Simulation summary

We ran r2SCAN meta-GGA on the (100) BaCuSeF surface [P4/nmm] and found that its surface energy γ is 0.52 J/m2.
When the (10-1) surface of Sb4As2Se3 [C2/m] is calculated with r²SCAN+rVV10, the surface energy γ is 0.22 J/m2.
When the (111) ordered Sr4In0.5Al5.5O12Se surface [P-4] is calculated with r2SCAN meta-GGA (remark: may be polar), the surface energy γ is 1.28 J/m2.
When the (221) In32P31S surface [P-43m] is calculated with r²SCAN+rVV10, the surface energy γ is 1.01 J/m2.